r²SCAN gives the zirconium nickel oxide Zr$_3$NiO [No. 63] an average volume per atom of 16.0 Å³/atom.

vdW-DF2 predicts that intermetallic HfScCu [No. 129] has a density of states N(E) averaged over approximately E$_F$ ± 0.2 eV of 1.310 states/eV per atom.

MS1 gives YCoIn5 [P4/mmm] an average volume per atom of 21.9 Å³/atom.

r²SCAN gives the zirconium cobalt arsenide ZrCoAs [No. 216] (-2.4% (001) biaxial strain) an average volume per atom of 15.8 Å³/atom.

GAM predicts that SnSi$_2$C$_3$ [No. 44] has an excess enthalpy over a mechanical mixture of F-43m SiC and F-43m SnC of 80.90 meV/atom.

HSE gives intermetallic Y$_3$Fe$_2$Cd [No. 123] (remark: doubtful) an average volume per atom of 24.1 Å³/atom.

GGA-PBEsol gives TaAgCu2 [I4/mmm] (on the lattice of TaRuCu2) a calculated E$_{gap}$ of 0.00 eV.

r²SCAN predicts that Ta2Cu [Fmmm] has a softest optical mode frequency at q = 0 (negative if unstable) of 88.41 1/cm.